With MACE-MPA-0 (machine-learned potential), we obtain for a (110)-oriented surface of Ru$_{5}$Sc$_{4}$Zr (space group P4/mmm, No. 123) (9.0 Å thick layer) a surface formation energy of 1.86 J m-2.

Calculations on a neutral Nb vacancy (site 1 of 5) in Nb5MoC3N3 (space group P3m1) (48-atom cell, from the pure elements) with MACE-MPA-0 (machine-learned potential) yield a formation energy of 3.25 eV.

With LAK, we obtain for a (110)-oriented surface of chalcopyrite lithium aluminum ditelluride (11.2 Å thick layer) (remark: doubtful: it includes the strain energy of another functional's geometry) a surface formation energy of 0.42 J m-2.

With hybrid DFT (HSE06), we obtain for the (010) surface of TaAs2 (space group C2/m) (10.1 Å film) (remark: doubtful) a vacuum work function of 4.63 eV.